First-principles data

* (001) NThTl surface (space group P4/nmm): r2SCAN meta-GGA surface energy γ 0.85 J/m^2